1. tetragonal SiS2 in I-42d, +1% uniaxial strain along [100]: DFT (LDA) calculated E_g 3.02 eV
2. ZrIrCoAl in No. 216, +1.2% (001) biaxial strain: DFT-PBEsol calculated E_g 0.00 eV
3. Ti2Sn in No. 194, at 12 GPa: DFT (LDA) calculated E_g 0.00 eV
4. HfO2 in Pca21, -3% uniaxial strain along [010]: DFT-HSE06 calculated E_g 6.03 eV [measured: HfO2 (phase not stated): band gap 6.0 eV (gate dielectric)]
5. In2S3 in No. 12: HSE06+D3(BJ) calculated E_g 1.73 eV [measured: In2S3 (β, I41/amd): band gap 2.0 eV]
6. TiPt2Ag in No. 139: LDA (VWN) calculated E_g 0.00 eV
7. NbAu2 in No. 139: r2SCAN+rVV10 calculated E_g 0.00 eV
8. CaAgTeCl in No. 166: HSEsol calculated E_g 2.49 eV